Simulation summary

[MACE-MPA-0 (machine-learned potential)] LaAl2NbO7 (space group #63): lowest Γ-point phonon frequency excluding acoustic modes (imaginary reported as negative) = -162.5 cm-1
[DFT (LDA)] Ta2Nb2CN3 (space group I4/mmm): N(E) within ~0.2 eV of EF = 0.471 states/eV per atom